When cubic Y4CuAl12 [Im-3m] is calculated with r2SCAN, the absorptive part of the interband relative permittivity at 3 eV is 18 and the absorptive part of the interband relative permittivity at 5 eV is 7.7.
We ran r2SCAN on TaCoSi [Pnma] and found that its absorptive part of the interband relative permittivity at 3 eV is 17 and its absorptive part of the interband relative permittivity at 5 eV is 9.3.
When hexagonal Cr2As [P-62m] is calculated with r2SCAN, the absorptive part of the interband relative permittivity at 0.5 eV is 20, the absorptive part of the interband relative permittivity at 0.75 eV is 24, the absorptive part of the interband relative permittivity at 1 eV is 21, the absorptive part of the interband relative permittivity at 1.25 eV is 21, the absorptive part of the interband relative permittivity at 1.5 eV is 14 and the absorptive part of the interband relative permittivity at 2 eV is 14.
We ran r2SCAN on Zr2RuZn3 [R-3m] and found that its absorptive part of the interband relative permittivity at 0.5 eV is 69, its absorptive part of the interband relative permittivity at 0.75 eV is 49, its absorptive part of the interband relative permittivity at 1 eV is 43, its absorptive part of the interband relative permittivity at 1.25 eV is 31, its absorptive part of the interband relative permittivity at 1.5 eV is 26 and its absorptive part of the interband relative permittivity at 2 eV is 22.